Computed values

crystal, space group, case, method, remark, result
amorphous 2:3:1 indium-gallium-zinc oxide, -, "H atom (neighbours Zn at 1.62 Å (which has 3 O), Ga at 1.87 Å (5 O); nearest O at 2.42 and 2.45 Å) at interstitial H (charge -1; as H on metal; nearest metals Zn at 1.6 Å, Ga at 1.9 Å, Zn at 2.3 Å, Ga at 2.8 Å and Ga at 3.0 Å)", LAK on r2SCAN geometries, "such values missed their lab check, which had only other elements; a learned potential made the glass; usually not the lowest form at this charge", ²H quadrupolar coupling constant (C_Q) 0.053 MHz; asymmetry parameter η of the electric field gradient tensor 0.59
"initially bare Si0.5Ge0.5(100), with buckled dimers (p(2×2)), after adsorbing 16.3 F per nm²", -, "reaction 1/2 F2(g) → F(surface), surface area of 1.23 nm² per cell", HSE06//r2SCAN+rVV10, "r2SCAN+rVV10 missed its lab check on metals; a rebuilt layer, which a real surface needn't reach; one random arrangement of the alloy", average ΔE of reaction over the coverage range from zero to the present coverage -4.24 eV; average reaction energy from 13.1 per nm² to this coverage -4.10 eV
bare monoclinic WO3(001) substrate, -, "ordered monolayer of the alcohol C12H26O (R-OH → RO* + H*, R = dodecyl, H* on a surface anion)", optB88-vdW on rev-vdW-DF2 geometries, "not checked against measurements; a small difference, which magnifies errors; at one density or more, protons moved, so the layer isn't quite the equation's product", "incremental reaction energy per added molecule (1.84 → 3.69 nm⁻², negative if exothermic) -2.9 eV"
graphite(0001), -, "one impact of a neutral 5 eV Ar atom, incident at 45° from the normal, on a line that passes 1.26 Å from C at the top and 0.43 Å from C at the top, slab at 0 K, at the moment of the greatest force on the projectile", DFT (r2SCAN), "not checked against measurements; one trajectory, not a mean", PE vs. resting slab + distant projectile 1.71 eV
W segregated to the coincidence interface between Ru(0001) and O-terminated alpha-quartz SiO2(0001), -, "A = 0.82 nm² per solute, coincidence lattice of 13:4 surface meshes, azimuthal rotation 13.9°, SiO2 strained by -0.9% and -0.9%", DFT (PBEsol), "not checked against measurements; an idealized interface, with no sites tried inside the SiO2", min E_seg vs. substitutional solute in bulk Ru (E_seg < 0: segregation favored) -1.26 eV
chalcopyrite TlCuSe2, -, r2SCAN-optimized geometry, DFT (r2SCAN), "its Fermi surface is small, so slight doping could change this greatly; it has a gap, or nearly one, in some functional, so may be no metal", "ρ₀λ product along a (constant mean free path approximation) 1570 ×10⁻¹⁶ Ω m²; ρ₀λ product along c (constant mean free path approximation) 2080 ×10⁻¹⁶ Ω m²; ρλ product (constant mean free path, from the direction-averaged conductivity) 1710 ×10⁻¹⁶ Ω m²"
Ge-alloyed polar Pca2₁ Hf0.5Zr0.5O2 with Ge on 6.25% of cation sites, -, "biaxially strained (-1%) (001) film, single Hf15Zr15Ge2O64 SQS, coherent polarization reversal by exchange of the polar and nonpolar spacer layers", DFT (PBEsol), not checked against measurements, "energy barrier to polarisation reversal, ΔE_b 35.8 meV per formula unit; energy of the switched state relative to the initial state, with the dopant sites unchanged 0.1 meV per formula unit; P_s along c (ΔP/2) 49.3 μC/cm²"
amorphous InGaZnO4 cooled from the melt at 270 K/ps, -, "O atom (bonded to 3 In and 1 Zn; 3.36 Å from the defect) at an O vacancy holding two H (charge +2; as one H on metal and a hydroxyl; the missing O was bonded to 2 In and 2 Ga; nearest metals Ga at 1.8 Å, In at 2.0 Å, Ga at 2.4 Å, In at 2.6 Å and In at 3.7 Å)", HSE06 on r2SCAN geometries, "such values missed their lab check; a learned potential made the glass; the sign means little, as η is near 1", ¹⁷O quadrupole coupling constant (C_Q) 1.81 MHz
gas-phase dissociative ionization e⁻ + SiH2(NCMe) → SiH(NCMe) + H⁺ + 2 e⁻, -, NCMe: acetonitrile, B2GP-PLYP-D3(BJ)//ωB97X-D3(BJ), not checked against measurements, thermodynamic energy threshold E_thr at 0 K 16.65 eV
silicon vacancy near the interface between SiO2 and Si0.75Ge0.25(110) strained to the Si lattice, -, "4.5 angstroms inside the Si0.75Ge0.25 from interface 2, at a site with 1 Ge and 3 Si bonds", DFT (r2SCAN), one site in one model; one charge is only metastable; a nearby site is lower; a lower state of another sort isn't counted; the same calculation in HSE06 missed its lab check, energy of the -1/-2 transition level relative to the valence-band edge of Si0.75Ge0.25 0.61 eV
gaseous RhI, -, -, PBE0-D3(BJ), spin-orbit coupling is treated only roughly, ΔE(BS singlet − triplet) 31.9 kJ/mol
cyclo[C(CH3)(NCH3)N(CH3)SiH](ads) → SiHC(CH3)(NCH3)2(ads) on Ir(111), -, -, harmonic transition-state theory on r2SCAN+rVV10//rev-vdW-DF2, "the same calculation in rev-vdW-DF2 missed its lab check on barriers; a bond is so stretched that an adsorbate may be little more than its pieces; only an estimate, as no saddle converged; a reactant or product has no intact minimum; further bonds break past the saddle", log10 of the forward rate constant in s⁻¹ at 200 °C -0.2; log10 of the forward rate constant in s⁻¹ at 300 °C 1.8; log10 of the forward rate constant in s⁻¹ at 400 °C 3.2
gas-phase reaction InH2(NEt2) → InH2(NHEt) + C2H4, -, -, CCSD(T)//PBE0-D3(BJ), not checked against measurements, "molar enthalpy of reaction, Δ_rH_m, at 298 K 71.3 kJ/mol"
H2(ads) on Ru(0001) with an initial EtCp coverage of 1.3 per nm², -, in-plane cell area 1.59 nm², r2SCAN+rVV10//rev-vdW-DF2, the same calculation in rev-vdW-DF2 missed its lab check on clean surfaces; an adsorbed state may be short-lived, adsorption energy E_ads (negative = bound) -0.66 eV
pristine W(110) compared to a-Al2O3 with a surface OH density of 7.2 per nm², -, "initial uptake of tetrakis(dimethylamido)hafnium after the inhibitor bis(dimethylamino)dimethylsilane (100 Pa; a layer with a one-molecule gap in each cell wherever it stays), 10 Pa precursor partial pressure", transition-state theory on r2SCAN+rVV10 (no better than guessing on published processes), "this method missed its lab check on sticking probabilities; first steps on ideal surfaces, not a film's selectivity; one patch of a glass that a learned potential made; the slab has a lower form; this approach missed its lab check on selectivity; uptake on W(110) may be too high", decadic logarithm of the uptake rate ratio r(W(110))/r(Al2O3) at 150 °C 0.0
formation of MoCl3* and HCl* from MoCl4* and H* on Si-terminated MoSi2(10-11) (hexagonal phase), -, -, harmonic transition-state theory on r2SCAN+rVV10//rev-vdW-DF2, "the same calculation in rev-vdW-DF2 missed its lab check on barriers; the surface itself rearranges; the saddle is only one stage's, and another may be higher; DFT didn't follow the whole path", "log10 of the forward rate constant in s⁻¹ at 200 °C, per site at unit coverages 0.3; log10 of the forward rate constant in s⁻¹ at 300 °C, per site at unit coverages 2.5; log10 of the forward rate constant in s⁻¹ at 400 °C, per site at unit coverages 4.0; lg(k_rev/s⁻¹) at 300 °C, site-normalised, unit coverages 7.2"
bare Mo(110) versus amorphous SiO2 with 4.1 OH per nm², -, "initial uptake of tricarbonyl(trimethylenemethane)ruthenium after the inhibitor pyridine (100 Pa; a layer with a one-molecule gap in each cell wherever it stays), precursor at 10 Pa", transition-state theory on r2SCAN+rVV10 (no better than guessing on published processes), "this method missed its lab check on sticking probabilities; first steps on ideal surfaces, not a film's selectivity; one patch of a glass that a learned potential made; the reference surface relaxed to a lower form; the slab has a lower form; this approach missed its lab check on selectivity; uptake on Mo(110) is rough", decadic logarithm of the uptake rate ratio r(Mo(110))/r(SiO2) at 150 °C -4.5
α-cristobalite SiO2(101) with 4.9 F per nm², -, "etch step (*O)3SiF + HF(g) → (*O)2SiF2 + *OH (HF breaking the Si-O back bond), 1.63 nm² cell", HSE06-D3(BJ)//r2SCAN+rVV10, r2SCAN+rVV10 missed its lab check on barriers, E(TS) − E(adsorbed reactants) 1.21 eV; barrier height relative to the separated reactants 1.05 eV; reverse barrier height 0.86 eV; overall forward barrier (maximum energy rise between any two states in reaction order) 1.21 eV
electron-impact cracking of ReOCl gas to ReCl⁺ + O + 2e⁻, -, -, CCSD(T)//ωB97X-D3(BJ), "not checked against measurements; a large triples correction; includes a large, rough spin-orbit shift", thermodynamic energy threshold E_thr at 0 K 14.54 eV
amorphous In-Ga mixed oxide with a molar In-to-Ga ratio of 2:1, -, "O atom (bonded to 2 In and 1 Ga; 3.47 Å from the defect) at interstitial H (charge +1; as a hydroxyl; nearest metals Ga at 2.3 Å, Ga at 2.5 Å, In at 2.7 Å, In at 3.1 Å and In at 3.3 Å)", HSE06 on r2SCAN geometries, such values missed their lab check; a learned potential made the glass; includes a lasting rearrangement of the glass, ¹⁷O quadrupole coupling constant (C_Q) 5.71 MHz
Mo(CH3NCH2)(N(CH3)2)3 adsorbed on Mo(110), -, -, rev-vdW-DF2, -, net Bader charge of the adsorbate -1.25 e; work function change upon adsorption at one adsorbate per 1.75 nm² -1.19 eV; highest harmonic wavenumber of the adsorbate 3065 cm-1
one Ar atom on free-standing graphene with a 21.8° tilt boundary of pentagons and heptagons, -, -, HSE06-D3(BJ) on r2SCAN+rVV10 geometries, "r2SCAN+rVV10 missed its lab check on the few such cases measured; bonds of the sheet break open; partly strain, at r2SCAN+rVV10's lattice constant", energy of the penetration transition state with respect to the free gas 15.73 eV; activation barrier E_a for the physisorbed species to penetrate the sheet 15.84 eV
monoclinic HfO2, "P2_1/c, #14", "carbon–hydrogen defect pair (C_O–H_i), charge 0, spin 1/2, on the O site with 3 Hf at a mean 2.08 Å, about C1 symmetry, nucleus: O with 3 Hf at 2.05 to 2.13 Å, 2.86 Å from the atom with the most spin", hybrid DFT (HSE06), this charge is never the stable one, isotropic hyperfine parameter a for ¹⁷O -12.0 MHz; ¹⁷O dipolar hyperfine coupling T (A∥ = a_iso + 2T) -5.00 MHz; ¹⁷O nuclear quadrupole coupling e²Qq/h -0.77 MHz; η_Q 0.59; net spin within the atom's Voronoi cell 0.034 electrons; N_s↑ − N_s↓ in the atom's PAW sphere 0.002 electrons
"Al-Nb co-doped m-Hf0.5Zr0.5O2 (P21/c), 12.5 cat% Al and 12.5 cat% Nb", -, "unstressed, disorder represented by a single Hf12Zr12Al4Nb4O64 quasirandom cell", DFT-LDA, -, "mean static relative permittivity at constant strain 19.7; smallest principal component of the clamped static dielectric tensor 16.3; median principal value of the static relative permittivity tensor, constant strain 20.7; largest principal static relative permittivity ε^S 22.2"
amorphous In-Ga-Zn oxide (In:Ga:Zn = 10:1:1), -, "O atom (of a hydroxyl; neighbours In at 2.15 Å (which has 6 O), In at 2.27 Å (5 O), In at 2.48 Å (6 O); H at 0.969 Å; 0.97 Å from the defect) at interstitial H (charge -1; as a hydroxyl; nearest metals In at 2.6 Å, Ga at 2.7 Å, In at 2.7 Å, In at 2.7 Å and In at 2.8 Å)", LAK ΔSCF on r2SCAN geometries, "a learned potential made the glass; it may ionize in a larger cell; metals trap two of the electrons, and in HSE06 such forms are almost never as stable as charge +1; without the cell's charged background, about 0.2 eV higher per unit of positive charge", O 1s XPS binding energy shift vs. the mean over O atoms in the defect-free film 1.87 eV
gas-phase reaction SiBr2(CH3)2 → C2H6 + SiBr2, -, -, CCSD(T)//PBE0-D3(BJ), not checked against measurements, 298 K enthalpy of reaction 208.0 kJ/mol
otherwise hydrogen-covered 4H-SiC(11-20), -, "reaction H2O(g) → OH* + H* (dissociative adsorption; OH goes to the Si atom and H to the C atom) at two bonded surface atoms (bare Si and bare C), A = 1.07 nm² per surface cell", transition-state theory on ωB97M-V//r2SCAN+rVV10, r2SCAN+rVV10 missed its lab check on barriers, "log10 r (r in s⁻¹ per free site), from the gas phase at 1 Torr and 1600 °C 4.7; log10 k (s⁻¹) for barrier crossing from the adsorbed state, 1100 °C 12.4; log10 k (s⁻¹) for barrier crossing from the adsorbed state, 1350 °C 12.5; log10 k (s⁻¹) for barrier crossing from the adsorbed state, 1600 °C 12.5"
"β-Si3N4(0001) with 6.0 OH and 6.0 NH per nm², carrying the product of O-H* + MoCl5 → O-MoCl4* + HCl", -, "H2 adsorbed, A = 1.50 nm² per cell", rev-vdW-DF2//r2SCAN+rVV10, not checked against measurements; the precursor's own reaction is doubtful; the slab has a lower form, "adsorption energy for molecular (undissociated) adsorption, negative if favorable -0.03 eV"
aqueous germanium–germanium bond oxidation in the GeH2(OH)–GeH3 cluster model of Ge with HO2⁻ as the oxidant, -, "single-step oxidation in 1 M etchant, 3 extra water molecules treated explicitly", r2SCAN-D4/SMD//B3LYP-D4, this method missed its lab check; the change with temperature is unreliable; ωB97M-V's barriers for Ge and SiGe are far above those from measured etch rates, lg(k/s⁻¹) per bond from Eyring theory at 80 °C and c(etchant) = 1 mol/L 5.5
"GeH(SiH3)(OH)-H + HF2⁻ (aqueous Ge-H cleavage, SiGe cluster model)", -, "3 additional explicit water molecules, 1 M etchant, associative mechanism", r2SCAN-D4/SMD//B3LYP-D4, this method missed its lab check; ωB97M-V's barriers for Ge and SiGe are far above those from measured etch rates, activation free energy at 25 °C (largest rise from the reactants or any earlier minimum) 97.5 kJ/mol; lg(k/s⁻¹) per bond from Eyring theory at 25 °C and c(etchant) = 1 mol/L -4.3
5L-WS2 in the AbA/BaB/AcA/CbC/BcB stacking configuration, -, "sites labeled bottom to top, uppercase for anions and lowercase for cations", optB86b-vdW, not checked against measurements, lattice constant (fixed at the monolayer value) 3.168 Å; interlayer adhesion energy per interface 25.26 meV/Å²; ΔV (top vacuum − bottom vacuum) -115.3 mV; vertical electric polarisation P_2D (upwards taken as positive) -1.021 pC/m
gaseous RuCpEt(CO), -, name: carbonyl(cyclopentadienyl)(ethyl)ruthenium, ωB97M-V//ωB97X-D3(BJ), -, Ru 4d character of the orbital vacated on vertical ionization 77 %; C 2p character of the orbital vacated on vertical ionization 14 %; RMS radius of the orbital vacated by vertical ionization 1.4 Å